First-principles data

monoclinic HfO$_{2}$ [P2$_{1}$/c], hydrogen interstitial defect next to calcium on the hafnium site, total magnetization (μB): 1 for q = -2, 0 for q = -3, metastable minimum for q = -2 by HISS (remark: one charge is never the lowest (negative U); the pair isn't bound at some charges; such values missed their lab check) => lattice relaxation energy in charge state -2, starting from the relaxed structure of charge state -3 1.91 eV, S$_{HR}$ in charge state -2, from the geometry of charge state -3 58, effective mode energy in charge state -2, one-dimensional -2/-3 configuration coordinate 30 meV, lattice relaxation energy in charge state -3, starting from the relaxed structure of charge state -2 2.30 eV, S$_{HR}$ in charge state -3, from the geometry of charge state -2 57, effective mode energy in charge state -3, one-dimensional -2/-3 configuration coordinate 37 meV
amorphous Ga-Zn-O with Ga:Zn = 1:5, Zn atom (bonded to 4 O; 3.75 Å from the defect) at an O vacancy (charge 0; the missing O was bonded to 2 Ga and 1 Zn; nearest metals Ga at 1.3 Å, Ga at 1.5 Å, Zn at 2.6 Å, Zn at 3.1 Å and Zn at 3.1 Å) by HSE06 on r2SCAN geometries (remark: such values missed their lab check; a learned potential made the glass) => ⁶⁷Zn NQCC (C_Q) -36.1 MHz
low-density non-crystalline InGaZnO$_{4}$ (mass density 5.53 g/cm³), O atom (bonded to 1 In, 1 Ga and 1 Zn; to 2 In, 1 Ga and 1 Zn without the defect; 3.38 Å from the defect) at an O vacancy with one H 3.2 Å away (charge -1; as H on metal; the missing O was bonded to 3 In and 1 Ga; the metals nearest to the vacant site are Zn at 1.4 Å, In at 1.8 Å, In at 2.3 Å, Ga at 3.0 Å and Ga at 3.5 Å) by r2SCAN (remark: not checked against measurements; a learned potential made the glass; metals trap two of the electrons, and in HSE06 such forms are almost never as stable as charge +1; includes a lasting rearrangement of the glass; without the cell's charged background, about 0.2 eV higher per unit of positive charge; with the core hole its sign may differ) => O 1s binding energy shift in the initial-state approximation, relative to the O mean in the pristine film 0.26 eV, O 1s binding energy shift in the initial-state approximation, relative to the same atom without the defect -0.24 eV
wurtzite GaN [P63mc], Mn on Ga's site next to O on N's site, charge +1, spin 2, about Cs symmetry, nucleus: Ga with 4 N at 1.94 to 1.97 Å, 3.18 Å from the atom with the most spin, mean of 2 alike by DD-PBE0 on HSE06 geometries => ⁶⁹Ga quadrupole coupling constant 8.06 MHz, Voronoi atomic spin population ρ 0.010 electrons
H interstitial in an amorphous Al$_{2}$O$_{3}$ stack sandwiched between TiN(001) electrodes, with 5.2 more O atoms per nm², 4.4 Å from the electrode's outer plane at interface 1, in the amorphous Al$_{2}$O$_{3}$, 8.6×10¹³ per cm² by LAK (remark: one site in one model; includes another atom's leaving its site) => electrons donated by the defect to the electrode (Bader) 0.50, q$_{B}$(H), the net Bader charge 0.60 e
Si-C bond breaking by F⁻ in the water-solvated Si(CH$_{3}$)(OH)$_{2}$-CH$_{3}$ cluster model of a low-dielectric-constant organosilicate, plus 3 explicit H2O, etchant conc. 1 M, proceeding associatively by ωB97M-V/C-PCM//B3LYP-D4 (remark: this method missed its lab check) => free energy of the pre-reaction complex with respect to the isolated reactants at 25 °C 16.6 kJ/mol, relative Gibbs energy of TS1 (Si-F formation, 25 °C, separated reactants taken as zero) 75.5 kJ/mol, free energy of the adduct intermediate relative to the isolated reactants at 25 °C 56.2 kJ/mol, Gibbs energy of the Si–C cleavage/H-transfer transition state (TS2) at 25 °C measured from the reactants at infinite separation 160.0 kJ/mol, Gibbs free energy of the product complex relative to the separated reactants at 25 °C -65.0 kJ/mol
N_O defect in a-In-Ga-Zn-O with a cation ratio of In:Ga:Zn = 1:4:1, at an O site with original Ga–O bond lengths of 1.85, 1.91 and 2.01 Å by DD-PBE0 (remark: a learned potential made the glass; not checked against measurements, and a related check on crystals missed; a single hole may be bound too weakly; one site in one model; includes a lasting rearrangement of the glass) => U_eff -0.90 eV
the aqueous cleavage of the Si-O bond of Si(NH2)(OH)2-OSiH3 (a cluster model of silicon oxynitride) by HO2⁻ (keeping its O-O bond), 3 further explicit waters, etchant at 1 mol/L, associative path by PBE0-D3(BJ)/SMD//B3LYP-D4 (remark: this method missed its lab check; the change with temperature is unreliable) => log10 k (Eyring, per bond, k in s⁻¹, 80 °C, 1 M etchant) 5.0
amorphous In-Ga-Zn oxide (In:Ga:Zn = 1:3:2), O atom (bonded to 1 In and 2 Ga; to 1 In, 1 Ga and 2 Zn without the defect; 1.59 Å from the defect) at an O vacancy (charge +2; the missing O was bonded to 3 Ga; nearest metals Ga at 1.9 Å, Ga at 2.1 Å, Ga at 2.4 Å, Ga at 3.3 Å and Ga at 3.3 Å) by r2SCAN (remark: not checked against measurements; a learned potential made the glass; includes a lasting rearrangement of the glass; without the cell's charged background, about 0.2 eV higher per unit of positive charge; with the core hole its sign may differ) => O 1s binding energy shift in the initial-state approximation, relative to the O mean in the pristine film 0.42 eV, O 1s binding energy shift in the initial-state approximation, relative to the same atom without the defect -0.07 eV
stibnite Sb2S3 [Pnma], Cl on S's site, on the 4c site with 3 Sb neighbours at a mean 2.75 Å by HSE06 => d$_{NN}$(Cl–Sb) at q = +1 2.75 Å, off-centre displacement of the Cl atom at charge +1 0.05 Å, d$_{NN}$(Cl–Sb) at q = -1 2.50 Å, off-centre displacement of the Cl atom at charge -1 0.15 Å
rutile TiO$_{2}$ with 2 Ti replaced by La and 2 interstitial lithium in a supercell of 8 formula units, lowest-energy arrangement identified, unstressed, P1, a ≤ b in the ideal rutile setting, single-domain constant-strain response at 0 K by r2SCAN+rVV10 with PBEsol's Born charges and ε∞ (remark: this method missed its lab check; the rutile cell is partly reconstructed; another form of the cell is lower in this method; undoped rutile TiO2 comes out much too soft) => average static permittivity ⟨ε$_{s}$⟩ 21.4, static dielectric constant ε$_{0}$ in the a direction 23.2, static permittivity in the b direction 21.6, static dielectric constant along c 19.5
anatase-phase TiO$_{2}$ with phosphorus substituting for 4 of the titanium atoms and 1 titanium vacancy in 16 formula units, stress-free P1 structure, lowest-energy arrangement identified by DD-PBE0 on r2SCAN+rVV10 geometries (remark: not checked against measurements) => calculated electronic band gap 4.5 eV
diffusion of silicon along the Σ5 (210)[001] symmetrical tilt grain boundary in body-centered cubic molybdenum by PBEsol (remark: the same calculation in r2SCAN missed its lab check; may depend on the cell's width) => Si interstitial(cy) migration barrier along [1$\bar{2}$0] 2.16 eV
SnO2 (P42/mnm) with P on 2.08% of the Sn sites (5.7×10²⁰ cm⁻³), periodic array of neutral dopants, at the undoped r2SCAN lattice, no spin-orbit coupling by LAK on r2SCAN geometries (remark: not checked against measurements) => Fermi velocity relative to that of the undoped band, corrected for supercell zone folding 1.01, band-unfolding weight on the Fermi surface 97 %, proportion of the band's wavefunction weight on P sites at E = E$_{F}$ 1.6 %, percentage contribution of the replaced atom to the undoped band at the Fermi level 1.2 %
Ga-doped MgZnO$_{2}$ (Pmc2₁), 12.5% Ga_Zn, 2.6×10²¹ cm⁻³, neutral dopants arranged periodically in an ordered alloy, fixed undoped r2SCAN cell, without spin-orbit interaction by r2SCAN (remark: not checked against measurements) => valence-band shift ΔE$_{v}$ relative to the undoped crystal, aligned at the host cores -0.116 eV, VBM spectral weight 89 %, percentage contribution of gallium to the valence band maximum (VBM) 0.2 %, host-core-aligned shift of the conduction band minimum (CBM) with doping -0.214 eV, CBM spectral weight 98 %, Ga contribution to the conduction band minimum 6.8 %
NiAl [Pm-3m], free-standing 0.72 nm thick (100) film, 5 atomic layers, both faces Al-terminated, 300 K, current along [010] by r2SCAN (remark: not checked against measurements; magnetic here, unlike the bulk, perhaps spuriously; another spin state competes) => ballistic conductance per unit width for a Fermi level shift of +0.1 eV 10.7 G₀/nm
a shorted capacitor of wurtzite Al0.67Sc0.33N (0001) between Ti-ended TiN(111) electrodes, 8 cation planes thick, ordered alloy with zigzag chains of the rarer cation, rock-salt TiN strained to fit the film, single domain, with In in place of all the outermost cations at its top interface, polarized away from the top interface, planes counted from the interface that the polarization points away from by r2SCAN+rVV10 (remark: not checked against measurements; the electrode is strained by up to 5.6%; an interface reacted) => average Bader charge of the cations in cation plane 7 2.22 e, average Bader charge of the cations in cation plane 8 1.76 e
Ta$_{2}$O$_{5}$ in the amorphous state, reaction Ta-O + HCl → Ta-Cl + H-O of one molecule with one Ta-O bond, single 1.89 Å bond picked for low TS energy, attacked Ta 5-fold coordinated by O, leaving O 2-fold coordinated by Ta, bond angle at that O 160° by r2SCAN+rVV10 (remark: a learned potential made the glass; the attacked bond doesn't fully break) => ZPE(products) − ZPE(free reactant molecule) − ZPE(empty glass) 0.17 eV
third activated complex of the reaction in which HF splits the silicon–oxygen bond of Si(OH)$_{3}$-OSi(OH)$_{3}$ (a cluster mimicking SiO$_{2}$) in aqueous solution, 2 further explicit waters, etchant at 1 mol/L, associative path; at this point: Si-O breaks by B3LYP-D4/C-PCM => d(Si–O) for the bond to the leaving group 2.190 Å, imaginary-mode frequency ν$_{i}$ (magnitude) 106 cm^-1
the aqueous equilibrium [Sn(C2H9N2)(OH)(H2O)2]²⁺ + C2H8N2 ⇌ [Sn(C2H8N2)(C2H9N2)(OH)]²⁺ + 2 H2O, ligand, in any protonation state: ethylenediamine by r2SCAN-D4/SMD//B3LYP-D4 with 12 explicit outer waters (remark: the same calculation in ωB97M-V/SMD missed its lab check; the method's mean absolute error on like measurements is 2.9 log units; a structure keeps a stray imaginary mode) => log10 K$_{assoc}$ at T = 25 °C 5.7
monoclinic As$_{2}$Se$_{3}$ [P2$_{1}$/c], bismuth on the arsenic site, Wyckoff 4e, CN = 3 (Se), ⟨d⟩ = 2.43 Å, μ = μ(pure element) for each species by rev-vdW-DF2 with HSE06 band edges (remark: not converged with the cell's size; not checked against measurements) => formation energy with the Fermi level at midgap -0.31 eV, most stable charge state with the Fermi level at midgap 0.00 e
monoclinic ZrO$_{2}$, nitrogen on the oxygen site next to gallium on the zirconium site, q = +1, S = 1/2, 3-fold coordinated O site with a mean Zr–O distance of 2.09 Å, approximate C1 symmetry by DD-PBE0 on HSE06 geometries (remark: this charge is never the stable one) => summed spin population Σρ(Ga) 0.00 electrons, summed spin population Σρ(N) 0.78 electrons, summed spin population Σρ(O) 0.22 electrons, summed spin population Σρ(Zr) 0.00 electrons
4H-SiC, technetium on the silicon site, 4H polytype, charge 0, spin 1/2, on the quasi-cubic site of Si, about C1 symmetry, nucleus: Si with 4 C at 1.88 to 1.89 Å, 3.09 Å from the atom with the most spin, mean of 2 alike by HSE06 (remark: the isotropic part lacks core polarization) => ²⁹Si A-tensor principal component of least magnitude -37.8 MHz, intermediate-magnitude principal value of the ²⁹Si hyperfine tensor -37.9 MHz, silicon-29 hyperfine interaction along the principal axis of strongest coupling -47.3 MHz
ligand redistribution Sc(C$_{2}$H$_{5}$)Cl$_{2}$(g) + Zn(C$_{2}$H$_{5}$)$_{2}$(g) → Sc(C$_{2}$H$_{5}$)$_{2}$Cl(g) + Zn(C$_{2}$H$_{5}$)Cl(g) by ωB97M-V//ωB97X-D3(BJ) (remark: not checked against measurements) => enthalpy change of the reaction at 298 K 60.7 kJ/mol, free enthalpy of reaction Δ$_{r}$G at 100 °C and 1 bar 63.0 kJ/mol, free enthalpy of reaction Δ$_{r}$G at 200 °C and 1 bar 63.6 kJ/mol, free enthalpy of reaction Δ$_{r}$G at 300 °C and 1 bar 64.1 kJ/mol, free enthalpy of reaction Δ$_{r}$G at 400 °C and 1 bar 64.7 kJ/mol